Calculated properties

At the DFT (PBEsol) level, the band of the antisymmetric Si-C stretch of CH3 bonded to Si (mixed with the skeletal bend at Si bonded to two C and two O; rock of CH3 bonded to Si; one mode per cell) at the reacting site after the step O-H* + O-SiMe2(NMe2)* → (O)2SiMe2* + HNMe2 (earlier: SiMe2(NMe2)2 binds at O-H and loses NMe2 as HNMe2) on amorphous SiO$_{2}$ with 4.1 OH/nm² (A$_{cell}$ = 1.5 nm²) (remark: such values missed their lab check in r2SCAN+rVV10; one small patch, and a learned potential made the glass; the product may have lower forms) shows an ω$_{harm}$ of 806 1/cm.